Computed values

When wurtzite-type GaN with scandium substituted on 25% of the cation sites ((0001) film, -1% biaxial strain, one Ga36Sc12N48 SQS) is calculated with DFT (r2SCAN) (remark: not checked against measurements), the static permittivity perpendicular to c (at fixed strain) is 10.25 and the static permittivity along c (at fixed strain) is 12.12.
When Mg-Ta co-doped wurtzite AlN with 16.7% Mg and 8.33% Ta on the cation sites ((0001) film, -3% biaxial strain, one Al36Mg8Ta4N48 SQS) is calculated with DFT (r2SCAN) (remark: not checked against measurements), the static permittivity perpendicular to c (at fixed strain) is 8.16 and the static permittivity along c (at fixed strain) is 9.60.
We ran r2SCAN+rVV10 on w-AlN with 4.17% of the anion sites occupied by C and 4.17% by O (no applied stress or strain, modeled with an Al48C2N44O2 cell) and found that its static permittivity perpendicular to c (at fixed strain) is 7.96 and its static permittivity along c (at fixed strain) is 9.60.
We ran hybrid DFT (HSE06) on wurtzite GaN with Ca on 25% of the cation sites and Ge on 25% of the cation sites (stress-free, one quasi-random Ga24Ca12Ge12N48 cell) (remark: not checked against measurements) and found that its static permittivity perpendicular to c (at fixed strain) is 11.43 and its static permittivity along c (at fixed strain) is 11.65.
When Mg-Nb co-doped wurtzite GaN with 8.33% Mg and 4.17% Nb on the cation sites (fully relaxed, single Ga42Mg4Nb2N48 SQS) is calculated with r2SCAN+rVV10 (remark: not checked against measurements), the static permittivity perpendicular to c (at fixed strain) is 9.98 and the static permittivity along c (at fixed strain) is 11.20.
When wurtzite GaN with Mg on 8.33% of the cation sites and Sn on 8.33% of the cation sites (stress-free, one quasi-random Ga40Mg4Sn4N48 cell) is calculated with hybrid DFT (HSE06) (remark: not checked against measurements), the static permittivity perpendicular to c (at fixed strain) is 9.54 and the static permittivity along c (at fixed strain) is 10.80.
When wurtzite-type GaN with lutetium substituted on 16.7% of the cation sites (fully relaxed, single Ga40Lu8N48 SQS) is calculated with DFT (r2SCAN) (remark: not checked against measurements), the static permittivity perpendicular to c (at fixed strain) is 10.13 and the static permittivity along c (at fixed strain) is 11.76.
When Al0.67Sc0.33N (wurtzite), Si content 6.25% of cation sites, compensating cation vacancies 2.08% of cation sites (fully relaxed, single Al28Sc16Si3N48 SQS) is calculated with DFT (r2SCAN), the static permittivity perpendicular to c (at fixed strain) is 9.76 and the static permittivity along c (at fixed strain) is 13.08.